| Crystal | System | Functional | Remark | Result |
|---|---|---|---|---|
| h-BN-like Zn0.67Mg0.33O with 4.17% Si and 4.17% compensating vacancies on the cation sublattice, constrained to be planar | unstressed, disorder represented by a single Zn28Mg16Si2O48 quasirandom cell | r2SCAN+rVV10 | - | effective coordination number of Zn 4.6; mean bond length of Zn 2.030 Å; effective coordination number of Mg 4.7; mean bond length of Mg 2.016 Å; effective coordination number of Si 4.1; mean bond length of Si 1.694 Å |
| perovskite SrZrO3 with 1 Zn for Zr and 2 Ta for Zr in 8 formula units | lowest arrangement found, stress-free, space group P-1 | r2SCAN+rVV10 | not checked against measurements | effective coordination number of Zn 5.9; largest displacement of Zn from its ideal site 0.00 Å; mean bond length of Ta 1.987 Å; shortest bond of Ta 1.949 Å; effective coordination number of Ta 6; largest displacement of Ta from its ideal site 0.00 Å |
| wurtzite ZnS with 4.17% Mg on the cation sublattice | unstressed, disorder represented by a single Zn46Mg2S48 quasirandom cell | r2SCAN+rVV10 | - | effective coordination number of Zn 4.0; mean bond length of Zn 2.327 Å; effective coordination number of Mg 4.0; mean bond length of Mg 2.413 Å; effective coordination number of S 4.0; mean bond length of S 2.330 Å |
| rock salt-type ZnO:Mn (33.3% of cations) | unstressed, disorder represented by a single Zn32Mn16O48 quasirandom cell | r2SCAN+rVV10 | - | effective coordination number of Zn 6.0; mean bond length of Zn 2.140 Å; effective coordination number of Mn 6.0; mean bond length of Mn 2.184 Å; effective coordination number of O 6.0; mean bond length of O 2.154 Å |
| Zn/W co-doped orthorhombic Pbcn Hf0.5Zr0.5O2 with 3.12% Zn and 3.12% W on the cation sites | unstressed, disorder represented by a single Hf15Zr15ZnWO64 quasirandom cell | r2SCAN+rVV10 | - | effective coordination number of Zn 5.5; mean bond length of Zn 2.103 Å; effective coordination number of Hf 5.7; mean bond length of Hf 2.076 Å; effective coordination number of Zr 5.7; mean bond length of Zr 2.094 Å |
| polar Pca2₁ phase of Hf0.5Zr0.5O2 with 3.12 cat.% Zn and compensating vacancies on 1.56% of O sites | +2% biaxial strain relative to the polar phase's (111) plane, lowest-energy orientation for this phase, one Zr16Hf15ZnO63 SQS cell | r2SCAN+rVV10 | - | effective coordination number of Zn 5.0; mean bond length of Zn 2.100 Å; effective coordination number of Hf 6.6; mean bond length of Hf 2.137 Å; effective coordination number of Zr 6.5; mean bond length of Zr 2.151 Å |
| rock-salt MgO with 1 Zn for Mg in 16 formula units | stress-free, space group Im-3m | r2SCAN+rVV10 | not checked against measurements | effective coordination number of Zn 6; largest displacement of Zn from its ideal site 0.00 Å; largest displacement of O from its ideal site 0.03 Å |
| sodium-doped cubic rocksalt ZnO (4.17% of cation sites) with a compensating oxygen deficiency of 2.08% of the O sites | unstressed, disorder represented by a single Zn46Na2O47 quasirandom cell | r2SCAN+rVV10 | - | effective coordination number of Zn 5.8; mean bond length of Zn 2.119 Å; effective coordination number of Na 6.0; mean bond length of Na 2.260 Å; effective coordination number of O 5.9; mean bond length of O 2.123 Å |